## Mn2MgO4 in I4_1/a, No. 88
DFT-PBEsol results
remark: not the ground state
E_form: -1.99 eV/atom

## Heusler Co2MnSb in Fm-3m, No. 225
DFT-PBEsol results
V/N: 13.0 Å³/atom